Simulation summary

## BaSrRu2O6 (space group P63/mmc, #194)
PBEsol results
remark: doubtful: the cell and its end members may not have kept one structure
energy of mixing from BaRuO3 and SrRuO3 in the P63/mmc structure: -0.361 meV/atom